* WC-type ZrSe: r2SCAN+rVV10 V_avg (vs. Li, lower cutoff 0.05 V) 0.54 V, lithium storage capacity with a lower cutoff voltage of 0.05 V 315 mAh/g, relative volume change upon reaction with lithium down to 0.05 V 92 %
* Al4 O8 Ti1 (space group C2/m, #12): HSE06 hybrid DFT calculated band gap 4.17 eV
* Ge1 Lu1 Ru1 (space group P-62m, #189), (10-11) face: r2SCAN meta-GGA surface formation energy 1.91 J/m²
* MgOsO4 (space group Cmmm): r2SCAN meta-GGA formation energy per atom -1.73 eV/atom
* Co1 Er1 Si1 (space group Pnma, #62): r2SCAN meta-GGA (remark: 4f moments left out) largest atomic magnetic moment 0.96 μB, saturation magnetization 0.00 T, magnitude of the spin polarization at the Fermi level 0.00 %, energy advantage of parallel spin alignment over the best alternative arrangement -27 meV per magnetic atom
* Al1 Ga1 O4 Zn1 (space group Imma, #74), (0 1 3) face: r2SCAN+rVV10 (remark: may be polar) surface formation energy 1.96 J/m²
* Br2 I2 Sn1 (space group C2/c, #15): HSE06 hybrid DFT calculated band gap 3.01 eV
* Bi1 Hf1 (space group Cmcm, #63): r2SCAN+rVV10 volume 24.3 Å³ per atom